[PBEsol] SiC in I4/mmm, under +2% of biaxial strain in the (001) plane: lattice constant a = 2.912 Å, lattice constant c = 3.988 Å
[PBEsol] MgCd2ZnTe4 in I-4, Bi substituting for Te, 12.5% Bi: lattice constant a = 6.304 Å, lattice constant c = 13.11 Å, mean distance from the doped site to its 4 nearest neighbours = 2.799 Å, change in volume per atom = 0.689 %
[r2SCAN] TiSiC2 in P3m1, Bi substituting for Si (site 4 of 4), 1 in 12: lattice constant a = 3.217 Å, lattice constant c = 21.45 Å, mean distance from the doped site to its 4 nearest neighbours = 2.270 Å, change in volume per atom = 2.651 %
[PBE+D3(BJ)] ordered W₀.₅Mo₀.₅SSe in #156, S-site Br (next to 3 Mo), 1 of 8 replaced: lattice constant a = 3.219 Å, lattice constant c = 12.53 Å, mean distance from the doped site to its 3 nearest neighbours = 2.610 Å, change in volume per atom = 1.000 %
[PBE] scandium mononitride in #166, N-site O, doped with 25% oxygen and biaxially strained by +2% in the (111) plane: lattice constant a = 3.259 Å, lattice constant c = 7.689 Å, mean distance from the doped site to its 6 nearest neighbours = 2.276 Å, change in volume per atom = -0.667 %
[LDA] TaAu₃S₂Te₂ in #35, S-site Sb, -0.8% biaxial strain in the (010) plane (indexed on the ordered cell), 1 in 8: lattice constant a = 8.106 Å, lattice constant b = 8.767 Å, lattice constant c = 5.881 Å, mean distance from the doped site to its 4 nearest neighbours = 2.673 Å, change in volume per atom = 0.161 %
[PBEsol] awaruite (FeNi₃): lattice constant a = 3.487 Å, density = 9.086 g/cm³, mean distance to the nearest neighbour = 2.465 Å, shortest distance between two atoms = 2.465 Å; vs expt.: a = 3.545 Å (AuCu3 I type (L1_2))
[PBEsol] Co₃Ti₃Ge₂Si in #143: lattice constant a = 6.039 Å, lattice constant c = 3.731 Å
[PBEsol] Sn₂MgBr₆ in #162: lattice constant a = 7.112 Å, lattice constant c = 6.294 Å
[PBE] gadolinium indate in #12: lattice constant a = 12.40 Å, lattice constant b = 3.438 Å, lattice constant c = 7.278 Å, density = 7.107 g/cm³, mean distance to the nearest neighbour = 2.175 Å, β of the conventional cell = 105.4 °
[PBEsol] K3SbSe4 in R3c, S substituting for Se (4-fold site), 1 in 16: lattice constant a = 11.44 Å, lattice constant c = 13.28 Å, mean distance from the doped site to its nearest neighbour = 2.354 Å, change in volume per atom = -0.532 %
[PBE+D3(BJ)] NbW3S8 in P-6m2: lattice constant a = 3.188 Å, lattice constant c = 24.08 Å